Computed values

According to r²SCAN, trigonal NaLi₂AcP₂ (P3̄m1, no. 164) (under biaxial strain of -4.5% in the (0001) plane, other dimensions fixed) has a mean distance to the nearest neighbour of 2.636 Å, a shortest distance from P to its first shell of neighbours of 2.519 Å and a longest distance from P to its first shell of neighbours of 3.098 Å.

According to r²SCAN, orthorhombic CsIn₃Br₄ (Cmmm, no. 65) (lattice parameters set to TlIn₃Br₄ values) has a mean distance to the nearest neighbour of 3.267 Å and a mean distance from the Cs site to its 6 nearest neighbours of 3.433 Å.

At the r²SCAN level, orthorhombic MgHgCdS₃ (Imm2, no. 44) (lattice parameters set to MgHgZnS₃ values) shows a mean distance to the nearest neighbour of 2.430 Å and a mean distance from the Cd site to its 4 nearest neighbours of 2.475 Å.

According to r²SCAN, NaHgSbSe4 (I-4) (on the lattice of NaHgSbS4) has a mean distance to the nearest neighbour of 2.556 Å and a mean distance from the Se site to its 3 nearest neighbours of 2.642 Å.

At the r²SCAN level, rhombohedral InGa₅BAs₇ (R3m, no. 160) ([0001] axis strained by +3%, remaining dimensions unchanged) shows a mean distance to the nearest neighbour of 2.410 Å, a shortest distance from Ga to its first shell of neighbours of 2.456 Å and a longest distance from Ga to its first shell of neighbours of 2.502 Å.

At the r²SCAN level, MAX-phase Nb₂GeC (lattice parameters set to Nb₂AuC values) shows a mean distance to the nearest neighbour of 2.373 Å and a mean distance from the Ge site to its 12 nearest neighbours of 3.018 Å.

According to r²SCAN, BeAg2GeS4 (I-4) (+2.25% shear strain between [110] and [001]) has a mean distance to the nearest neighbour of 2.236 Å, a shortest distance from S to its first shell of neighbours of 2.108 Å and a longest distance from S to its first shell of neighbours of 2.578 Å.

According to HSE, Pb3Ge2S3Se2 (R3m) (on the lattice of Pb3Sn2S3Se2) has a mean distance to the nearest neighbour of 2.815 Å and a mean distance from the Ge site to its 6 nearest neighbours of 2.906 Å.

According to r²SCAN, orthorhombic Hg₂Mg₂STe₂Se (Amm2, no. 38) (lattice parameters set to Cd₂Mg₂STe₂Se values) has a mean distance to the nearest neighbour of 2.610 Å and a mean distance from the Hg site to its 4 nearest neighbours of 2.732 Å.

At the r²SCAN level, cubic ZnRh₂In (Fm3̄m, no. 225) (lattice parameters set to FeRh₂In values) shows a mean distance to the nearest neighbour of 2.687 Å and a mean distance from the Zn site to its 8 nearest neighbours of 2.687 Å.

At the r²SCAN level, tetragonal Sr₂Ca₂Ru₄SiGe₃ (I4mm, no. 107) (under biaxial strain of +2.4% in the (001) plane, other dimensions fixed) shows a mean distance to the nearest neighbour of 2.662 Å, a shortest distance from Ca to its first shell of neighbours of 2.997 Å and a longest distance from Ca to its first shell of neighbours of 3.738 Å.

At the r²SCAN level, orthorhombic Cu₂SiS₃ (Imm2, no. 44) (lattice parameters set to Cu₂GeS₃ values) shows a mean distance to the nearest neighbour of 2.208 Å and a mean distance from the Si site to its 4 nearest neighbours of 2.209 Å.

At the r²SCAN level, FeSi-type RuSi (P2₁3, no. 198) (under biaxial strain of -3% in the (111) plane, other dimensions fixed) shows a mean distance to the nearest neighbour of 2.355 Å, a shortest distance from Si to its first shell of neighbours of 2.345 Å and a longest distance from Si to its first shell of neighbours of 2.915 Å.

According to r²SCAN, monoclinic Ta₂NbCN₂ (Pm, no. 6) (shear strain of +4.5% between the [100] and [010] directions) has a mean distance to the nearest neighbour of 2.074 Å, a shortest distance from Ta to its first shell of neighbours of 2.029 Å and a longest distance from Ta to its first shell of neighbours of 2.217 Å.

At the r²SCAN level, rock-salt HfN (Fm-3m) (+2.4% uniaxial strain along [111], other dimensions held) shows a mean distance to the nearest neighbour of 2.281 Å, a shortest distance from Hf to its first shell of neighbours of 2.281 Å and a longest distance from Hf to its first shell of neighbours of 2.281 Å.

According to GGA-PBEsol, tetragonal CdSn₃ (I4/mmm, no. 139) (lattice parameters set to InSn₃ values) has a mean distance to the nearest neighbour of 3.317 Å and a mean distance from the Cd site to its 12 nearest neighbours of 3.336 Å.